DFT results

1. single N atom adsorbed on Rh(110): GGA-PBEsol distance to the nearest Rh atom (at its lowest site) 1.94 Å, height above the clean surface's outermost atom (at its lowest site) 0.20 Å, Bader charge (at its lowest site) -0.75 e, magnitude of its Hirshfeld spin moment (at its lowest site) 0.00 μB